Simulation summary

Compound & Symmetry & Functional & Result \\
\hline
CoK$_2$NpO$_6$ & #139 & r2SCAN+U & nearest neighbours (Co–O) 1.83 Å; nearest neighbours (Np–O) 1.86 Å; nearest neighbours (K–O) 2.81 Å \\
NiMnSbO6 & P-31c & r2SCAN+U & computed band gap with spin-orbit coupling 0.00 eV \\
Br$_2$Ca$_2$MgO$_2$ & #139 & r2SCAN+rVV10 & volume 18.3 Å³ per atom \\
Fe$_7$O$_{18}$Ti$_5$ & #1 & r2SCAN+U & elastic constant (C24) -3.9 GPa; elastic constant (C25) -0.1 GPa; elastic constant (C26) 20.1 GPa; elastic constant (C34) 0.5 GPa; elastic constant (C35) -1.4 GPa; elastic constant (C36) 14.6 GPa \\
Y2In3PaTe6 & C2/m & r2SCAN+rVV10 & sizes of spin moments (with spin-orbit coupling, Pa) 1.27 μB \\
CsGdO$_2$ & #194 & r2SCAN & magnetic moment 0.00 μB per atom \\
GdP$_2$Tc$_2$ & #139 & r2SCAN & magnetic moment 1.42 μB per atom \\
Pt$_6$SbY & #123 & r2SCAN & interband ε2 (3 eV) 18; interband ε2 (5 eV) 9.5 \\
Sc6SnSi2 & Immm & r2SCAN & states at Fermi level with spin-orbit coupling 0.64 per eV per atom \\
SrPrCuSe3 & Pnma & r2SCAN+rVV10 & field gradient Vzz (Sr) -1.95 ×10²¹ V/m²; field gradient's asymmetry (Sr) 0.18; quadrupole coupling size (Sr) 14.3 MHz; highest NQR line (Sr) 2.39 MHz; field gradient Vzz (Cu) -0.85 ×10²¹ V/m²; field gradient's asymmetry (Cu) 0.22 \\
GaGeSb & #164 & r2SCAN+rVV10 & permittivity at 633 nm (ε1) 16; permittivity at 633 nm (ε2) 12 \\
Al$_5$HfIr & #123 & r2SCAN & reflectance (450 nm) 48 %; reflectance (550 nm) 51 %; reflectance (633 nm) 53 %; reflectance (650 nm) 53 % \\
YbAgAuSi2 & I-4m2 & r2SCAN & nearest neighbours (Si–Si) 2.28 Å; nearest neighbours (Ag–Si) 2.56 Å; nearest neighbours (Au–Si) 2.56 Å; nearest neighbours (Yb–Si) 3.19 Å \\
BaGeTe3 & C2/m & r2SCAN+rVV10 shifted to the HSE06 gap & computed onset above band gap 0.31 eV; onset of direct absorption at 10 per μm 1.63 eV; direct absorption at 589 nm 22 per μm; efficiency of an ideal solar cell 0.5 μm thick by direct absorption 26.0 % \\
Mo$_4$O$_{15}$Y$_2$ & #14 & r2SCAN & electron density of states mass 3.4 m_e; effective density of conduction states at 300 K 1.6e+20 per cm³; distance to the next conduction band 0.03 eV; hole mass 12 m_e; hole density of states mass 12 m_e; effective density of valence states at 300 K 1.1e+21 per cm³ \\
MgS2 & Pa-3 & r2SCAN & bulk modulus 66 GPa \\